DFT results

With r²SCAN+rVV10, we obtain for a free-standing (101) film of 8 cation layers cut from polar orthorhombic (Pca21) ZrO2 (polar axis c, with 3 NH3 taken up on each face per 37 Å² cell) (remark: not checked against measurements; it may have no barrier to the lower form; only metastable) an effective CN in cation plane 7, counted from the surface toward which the polarization points of 6.3 and an effective CN in cation plane 8, counted from the surface toward which the polarization points of 6.4. With PBE0-D3(BJ)//ωB97X-D3(BJ), we obtain for the gas-phase reaction of Fe(O2CH) with a free electron to produce Fe and the O2CH⁻ anion (remark: not checked against measurements; a ground state's spin is unsure) a thermochemical threshold at 0 K of 0.42 eV. Calculations on MoO2 adsorbed on Mo(110) precovered with 16.9 Si per nm² (1.12 nm² cell) with RPBE//rev-vdW-DF2 (remark: the same calculation in rev-vdW-DF2 missed its lab check on clean surfaces) yield an adsorption energy E_ads (negative = bound) of -3.85 eV. With r²SCAN, we obtain for an O vacancy in amorphous InGaZnO4 of low density (4.75 g/cm³) (mean over O sites bonded to 1 In + 1 Ga + 1 Zn) (remark: a learned potential made the glass; not checked against measurements) a site energy relative to the O-site mean in charge state +2 of 0.07 eV. With HSE06 on r²SCAN geometries, we obtain for an O atom (bonded to 3 Ga; 3.00 Å from the defect) at an O vacancy holding two H (charge +2; as one H on metal and a hydroxyl; the missing O was bonded to 1 In, 2 Ga and 1 Zn; nearest metals Zn at 1.8 Å, In at 2.0 Å, Ga at 2.4 Å, Ga at 2.8 Å and Ga at 3.2 Å) in amorphous oxide with a metal composition of In:Ga:Zn = 1:2:1 (remark: such values missed their lab check; a learned potential made the glass; includes a lasting rearrangement of the glass) a ¹⁷O quadrupolar coupling constant C_Q of 4.55 MHz. Calculations on an In atom (bonded to 6 O; 2.87 Å from the defect) at an O vacancy holding one H (charge -1; as H on metal; the missing O was bonded to 3 In; nearest metals In at 1.5 Å, In at 2.1 Å, In at 2.4 Å, Zn at 2.4 Å and In at 3.6 Å) in indium zinc oxide (amorphous, 2 In per 1 Zn) with r²SCAN (remark: not checked against measurements; a learned potential made the glass; it may ionize in a larger cell; metals trap two of the electrons, and in HSE06 such forms are almost never as stable as charge +1; includes a lasting rearrangement of the glass; without the cell's charged background, about 0.2 eV higher per unit of positive charge; with the core hole its sign may differ) yield an initial-state In 1s binding energy relative to the average for indium in the defect-free film of 0.15 eV and an initial-state indium 1s core-electron binding energy minus that of the same atom without the defect of -0.23 eV. Calculations on the gas-phase dissociative ionization e⁻ + thiophene → C4H3S (SMILES [c]1ccsc1) + H⁺ + 2 e⁻ with PBE0-D3(BJ)//ωB97X-D3(BJ) (remark: not checked against measurements) yield a thermochemical threshold at 0 K of 18.43 eV. With transition-state theory on r²SCAN+rVV10, we obtain for the reaction C3H9Si* + H2 → C3H10Si + H* at a full inhibitor layer of hexamethyldisilazane (bound by SiMe3(NHSiMe3) + H* → SiC3H9* + SiC3H11N; 2.7 per nm²) on amorphous Al2O3 surface bearing 7.2 OH groups per nm² (1.11 nm² slab cell, gas phase at 10 Pa) (remark: this method missed its lab check on layers' densities and losses; one patch of a glass that a learned potential made; the slab has a lower form; with estimated vibrations) a log10(ν / s⁻¹) of the reaction out of the adsorbed state at 250 °C of 10.5 and a base-10 logarithm of the unimolecular rate constant from the adsorbed state in s⁻¹ at 250 °C of -11.1. Calculations on the recoil ejection of HfF from the surface of initially bare monoclinic HfO2(-111), then modified (O replaced by 2 F: 0.8 per nm²) (kick along the outward normal to the group HfF as a whole with ligands that it shared with its neighbours, which has 5 Hf-O, 1 Hf-F and 1 F-Hf bonds to the surface and whose Hf lies 1.23 Å below the highest atom, 1.31 nm² cell at 0 K) with r²SCAN+rVV10 on r²SCAN geometries (remark: not checked against measurements) yield an energy required to fully detach neutral HfF without re-optimisation of either fragment of 22.27 eV. Calculations on the chlorine interstitial (Cl_i) in C-type dysprosium oxide (dopant-favourable growth limit, μ_Cl − μ_Cl(elemental) = -1.25 eV) with r²SCAN with HSE06 band edges (remark: a lower state may be missing; the guest's 4f shell is frozen; not checked against measurements) yield a formation energy at the VBM for charge state +1 of 2.71 eV. With PBEsol ΔSCF on r²SCAN+rVV10 geometries, we obtain for a C atom (bonded to 3 H and Ga; C-Ga 2.03 Å) of intact adsorbed GaMe3 on Ru(0001), with a quarter layer of O in hcp hollows (2×2) (coverage 0.99 per nm²) (remark: not checked against measurements; at best metastable, as a reacted form is lower) a C 1s core-level shift relative to C bonded to 3 H and Ga in gas-phase GaMe3, with the work function of the adsorbate-free surface added of -1.52 eV. With rev-vdW-DF2//r²SCAN+rVV10, we obtain for the reaction In* + Ga(CH3)3(g) → [1 Ga in In's place]* + In(CH3)3(g) at a top In atom (originally bonded to 5 O) on bare bixbyite In2O3(111) (1.78 nm² cell) (remark: not checked against measurements) a reaction energy of the conversion of 0.49 eV.